DFT results

Al15AgNi2Co3 [Cm]; SOGGA11 (remark: doubtful: it includes the strain energy of another functional's geometry); formation enthalpy: -0.17 eV atom⁻¹
Cu2Pt2Y [I4/mmm]; r2SCAN; formation enthalpy: -0.64 eV atom⁻¹